DFT results

formula, system, functional, remark, core-level Zn 2p3/2 binding-energy shift (relative to the substrate's own line) [eV], initial-state part of the Zn 2p3/2 shift (relative to the substrate's own line) [eV]
hydroxylated wurtzite ZnO(0001) with a bridging OH density of 5.6 × 10¹⁴ cm⁻², "surface Zn atom (bonded to 4 O; 1.3 Å below the adsorbate-free surface's top heavy atom; one of 3 alike) beside the adsorbed product of the step O-H* + InEt3 → O-InEt2* + C2H6, adsorbate coverage of 0.92 per nm²", r2SCAN ΔSCF on r2SCAN+rVV10 geometries, "its lab check passed, but had no case like this; the slab has an unscreened polarization field; the slab's own field lowers the top's lines by roughly 0.2 eV against the substrate's; the product may have lower forms", 0.57, 0.38